Simulation summary

Gallium incorporated on the molybdenum sublattice in MoN (molybdenum mononitride) (P3m1, #156) (sublattice concentration 1/18) was studied in r²SCAN, where its lattice constant a equals 2.862 Å, its lattice constant c equals 2.842 Å, its mean distance from the doped site to its 6 nearest neighbours equals 2.214 Å and its change in volume per atom equals 0.043 %.
Within HSE, RbK2OCl (P4/mbm, no. 127) is found to have a lattice constant a of 7.162 Å, a lattice constant c of 5.556 Å, a density of 2.507 g/cm³, a mean distance to the nearest neighbour of 2.795 Å and a mean distance from Rb to its 2 nearest neighbours of 2.778 Å.
BaAgAlGaSn (C2) was studied in r²SCAN, where its lattice constant a equals 6.545 Å, its lattice constant b equals 11.76 Å, its lattice constant c equals 4.574 Å, its density equals 6.093 g/cm³, its mean distance to the nearest neighbour equals 2.877 Å and its mean distance from Ga to its 4 nearest neighbours equals 2.762 Å.
Within rVV10, Ti$_{2}$MnTe$_{6}$ (P$\bar{3}$m1, #164) is found to have a lattice constant a of 3.840 Å and a lattice constant c of 19.39 Å.